Computed values

Q: What does PET-OMat-S (machine-learned potential) give for neutral V_Si (site 2 of 4) in SnSi4Ge5 (Cm, monoclinic) (30-atom supercell, elemental reference states)?
A: The defect formation enthalpy ΔHf is 2.50 eV.

Q: What does TPSS give for neutral V_Mg (site 1 of 3) in MgPbO2 (P4mm, tetragonal) (24-atom supercell, elemental reference states) (remark: doubtful: it includes the strain energy of another functional's geometry)?
A: The defect formation enthalpy ΔHf is 6.90 eV.

Task: estimate the PBE result for neutral V_Au (2-fold site) in tetragonal CsAuCl3 perovskite (30-atom supercell, elemental reference states) (remark: doubtful: it includes the strain energy of another functional's geometry).
Answer: defect formation enthalpy ΔHf 0.94 eV

Q: What does PBEsol give for neutral V_Al (site 5 of 6) in Al6PAs2Sb3 (Pm, monoclinic) (48-atom supercell, elemental reference states) (remark: doubtful)?
A: The defect formation enthalpy ΔHf is 1.82 eV.

Task: estimate the PBEsol result for neutral Ti_Ta in TiTaSi4 (Amm2, orthorhombic) (30-atom supercell, elemental reference states).
Answer: defect formation enthalpy ΔHf -1.02 eV

Task: estimate the LDA result for neutral V_Zr in zirconium trialuminide (ZrAl3) (C2/m, monoclinic) (32-atom simulation cell, Al-rich chemical potentials) (remark: doubtful: it includes the strain energy of another functional's geometry).
Answer: defect formation enthalpy ΔHf 1.08 eV

Task: estimate the LAK result for a neutral Ge-on-Sn antisite (4-fold site) in GeSn5N8 (F-43m) (28-atom cell, from the pure elements) (remark: doubtful: it includes the strain energy of another functional's geometry).
Answer: defect formation enthalpy ΔHf 0.10 eV

Q: What does LAK give for neutral H_i in orthorhombic osmium diboride (24-atom simulation cell, B-rich chemical potentials) (remark: doubtful: it includes the strain energy of another functional's geometry)?
A: The defect formation enthalpy ΔHf is 2.04 eV.

Q: What does PBE+D3(BJ) give for neutral O_i in NbW3S2Se6 (P1, triclinic) (24-atom supercell, elemental reference states)?
A: The defect formation enthalpy ΔHf is -0.09 eV.

Q: What does r2SCAN give for neutral Sn_i in Sn2Si3GeN8 (Pm, monoclinic) (28-atom supercell, elemental reference states)?
A: The defect formation enthalpy ΔHf is 3.70 eV.

Task: estimate the PBEsol result for a neutral N vacancy (site 2 of 2) in Ga4N2PAs (P3m1) (32-atom cell, from the pure elements) (remark: doubtful: it includes the strain energy of another functional's geometry).
Answer: defect formation enthalpy ΔHf 2.00 eV

Q: What does PET-MAD-S 1.6 (machine-learned potential) give for neutral V_Ta in tantalum digermanide (TaGe2) (P3212, trigonal) (27-atom simulation cell, Ta-rich chemical potentials)?
A: The defect formation enthalpy ΔHf is 2.23 eV.

Q: What does PBEsol give for neutral Al_Ga (site 2 of 4) in GaAlAs2 (Cm, monoclinic) (32-atom supercell, elemental reference states)?
A: The defect formation enthalpy ΔHf is -0.25 eV.

Q: What does RPBE give for neutral P_Ga (site 5 of 5) in Ga5AlP6 (P1, triclinic) (24-atom supercell, elemental reference states) (remark: doubtful: it includes the strain energy of another functional's geometry)?
A: The defect formation enthalpy ΔHf is 2.65 eV.

Q: What does PET-OMat-S (machine-learned potential) give for neutral V_Si (site 3 of 5) in GeSi5N8 (Pm, monoclinic) (28-atom supercell, elemental reference states)?
A: The defect formation enthalpy ΔHf is 11.20 eV.

Q: What does MACE-MPA-0 (machine-learned potential) give for neutral V_Sn (site 1 of 2) in Sn3ZnO4 (Pmm2, orthorhombic) (32-atom supercell, elemental reference states) (remark: doubtful: it includes the strain energy of another functional's geometry)?
A: The defect formation enthalpy ΔHf is 1.16 eV.

Q: What does PBEsol give for a neutral Si vacancy (site 1 of 5) in Sn3Ge4Si5 (P3m1) (36-atom cell, from the pure elements)?
A: The defect formation enthalpy ΔHf is 2.58 eV.

Task: estimate the PET-OMat-S (machine-learned potential) result for neutral In_Ag in φ-AgIn2 (I4/mcm, tetragonal) (24-atom simulation cell, Ag-rich chemical potentials).
Answer: defect formation enthalpy ΔHf 0.37 eV

Task: estimate the revTPSS result for neutral V_Ti in B2 TiRu (32-atom simulation cell, Ti-rich chemical potentials) (remark: doubtful: it includes the strain energy of another functional's geometry).
Answer: defect formation enthalpy ΔHf 4.54 eV

Q: What does LDA give for a neutral Se interstitial in PdSe2 (Pbca) (24-atom cell, Se-rich) (remark: doubtful: it includes the strain energy of another functional's geometry)?
A: The defect formation enthalpy ΔHf is 2.39 eV.

Q: What does PBE+D3(BJ) give for neutral Se_i in TiSSe (P3m1, trigonal) (27-atom supercell, elemental reference states)?
A: The defect formation enthalpy ΔHf is 2.51 eV.

Q: What does rSCAN give for neutral V_Hf in anatase hafnium(IV) oxide (30-atom simulation cell, Hf-rich chemical potentials) (remark: doubtful: it includes the strain energy of another functional's geometry)?
A: The defect formation enthalpy ΔHf is 19.09 eV.

Task: estimate the SevenNet-l3i5 (machine-learned potential) result for neutral C_i in tr3-calcium disilicide (-1.2% biaxial (0001) strain, 48-atom supercell, Si-rich conditions).
Answer: defect formation enthalpy ΔHf 2.17 eV

Q: What does PBEsol give for neutral V_O (next to 4 Mg and 2 Zn) in Mg4ZnO5 (I4/m, tetragonal) (40-atom supercell, elemental reference states)?
A: The defect formation enthalpy ΔHf is 5.70 eV.

Q: What does optB88-vdW give for neutral P_i in TaNbP2 (Imm2, orthorhombic) (32-atom supercell, elemental reference states) (remark: doubtful: it includes the strain energy of another functional's geometry)?
A: The defect formation enthalpy ΔHf is 4.06 eV.

Task: estimate the PET-OMat-S (machine-learned potential) result for neutral V_Si (site 1 of 10) in Ge2Si5 (P1, triclinic) (28-atom simulation cell, Si-rich chemical potentials).
Answer: defect formation enthalpy ΔHf 3.05 eV

Task: estimate the PBE result for neutral V_Ga in wurtzite gallium monophosphide (-1.5% biaxial (0001) strain, 36-atom supercell, P-rich conditions).
Answer: defect formation enthalpy ΔHf 3.19 eV

Task: estimate the rev-vdW-DF2 result for neutral V_Te (next to 3 Sb) in ScGe2SbTe5 (P3m1, trigonal) (36-atom supercell, elemental reference states) (remark: doubtful).
Answer: defect formation enthalpy ΔHf 1.70 eV

Q: What does r2SCAN give for neutral Sc_i in ScAlN2 (P3m1, trigonal) (36-atom supercell, elemental reference states) (remark: doubtful: it includes the strain energy of another functional's geometry)?
A: The defect formation enthalpy ΔHf is 6.18 eV.

Task: estimate the optB88-vdW result for a neutral Te vacancy (next to 3 Bi) in a sheet of GeBiSbTe4 (28-atom cell, from the pure elements) (remark: doubtful: it includes the strain energy of another functional's geometry).
Answer: defect formation enthalpy ΔHf 1.31 eV

Task: estimate the PET-MAD-S 1.6 (machine-learned potential) result for neutral Si_i in Ti2CoNiSi8 (Cmmm, orthorhombic) (24-atom supercell, elemental reference states).
Answer: defect formation enthalpy ΔHf 0.37 eV

Task: estimate the r2SCAN result for neutral V_Ga (4-fold site) in YPtGa3 (I-4m2, tetragonal) (25-atom supercell, elemental reference states).
Answer: defect formation enthalpy ΔHf 0.60 eV